Mn$_2$Co$_3$Ge [P$\bar{3}$m1] was studied in r2SCAN, where its K$_0$ equals 208 GPa. Within r2SCAN+rVV10, C$_{14}$H$_{18}$F$_6$N$_2$O$_2$ [P$\bar{1}$] is found to have a K$_0$ of 15 GPa.